Co4VHf (F-43m, No. 216), scandium-for-hafnium substitution, substituted fraction x = 1/4
functional: LDA
DOS within ~0.4 eV of E_F: 1.633 states/eV per atom
maximum local spin moment: 0.001 μB

ZrNbV4 (F-43m), Hf substituting for Zr, 1 in 4
functional: mBEEF
remark: doubtful: the pseudopotential, basis or grid may have caused an error
DOS within ~0.4 eV of E_F: 1.473 states/eV per atom

Al2VTi (P4/mmm, No. 123), neutral aluminum vacancy, 36 atoms/cell
functional: HSE06
DOS within ~0.4 eV of E_F: 0.521 states/eV per atom

InAg3 (C2/m, No. 12), lead-for-indium substitution, substituted fraction x = 1/8
functional: r2SCAN
DOS within ~0.4 eV of E_F: 0.300 states/eV per atom

La4Ge3 (I-43d, No. 220), neutral germanium vacancy, 28 atoms/cell
functional: BLYP
remark: doubtful
DOS within ~0.4 eV of E_F: 0.798 states/eV per atom

PtAu15 (P-6m2)
functional: WC
DOS within ~0.4 eV of E_F: 0.327 states/eV per atom

Al4Mo3Ti5N4 (P3m1, No. 156)
functional: TASK
DOS within ~0.4 eV of E_F: 0.473 states/eV per atom

Al3Cu2Ba (P6/mmm, No. 191)
functional: PBEsol
DOS within ~0.4 eV of E_F: 0.377 states/eV per atom